When the (110) face of RuRh2NiAl4 in P4mm (6.3 Å film) is calculated with r²SCAN+rVV10, the calculated bandgap energy is 0.00 eV.

We ran hybrid DFT (HSE06) on the (11-20) face of Cs2LiIrBr6 in P-3m1 (7.4 Å film) and found that its calculated minimum direct energy gap is 3.347 eV.

We ran r²SCAN+rVV10 on the (010) face of Zr2NiS4 in Cm (7.3 Å film) and found that its surface energy per unit area is 1.10 J/m^2.

When Co5Al in P-62m is calculated with PBEsol+DMFT, the largest local d moment surviving at long times in the paramagnet is 0.673 μB and the largest instantaneous d-shell magnetic moment is 1.564 μB.